Calculated properties

Crystal & Case & Functional & Interatomic Cl-Al distance in the activated complex (bond made by the reaction) [Å] & Interatomic Ge-F distance in the activated complex (bond made by the reaction) [Å] & Germanium-chlorine distance in the transition-state geometry, for the bond that breaks [Å] & Fluorine-aluminum distance in the transition-state geometry, for the bond that breaks [Å] & Lower bound on the imaginary frequency of the first-order saddle point [cm-1] \\
\hline
α-AlF3(01-12) with one added AlF3 unit & ligand transfer F* + GeCl4 → Cl* + GeFCl3, which hands Cl to the added Al atom (originally bonded to 5 F), 1.92 nm² cell & r2SCAN+rVV10 & 2.16 & 1.86 & 3.04 & 1.88 & 45 \\